Ti2W2C3N (#42) by PBE => calculated density 10.11 g/cm3, mean nearest-neighbour distance 2.167 Å, lattice parameter a 5.597 Å, b lattice parameter 5.868 Å, unit cell dimension c 10.27 Å, mean distance between the titanium site and the 6 closest atoms 2.227 Å
ilmenite magnesium metastannate by r2SCAN => calculated band gap 3.54 eV; vs expt.: MgSnO3 (phase not stated): optical gap 3.38 eV (film, direct allowed, spray-deposited from 1:1 Mg:Sn solution, annealed at 500 C, Tauc plot)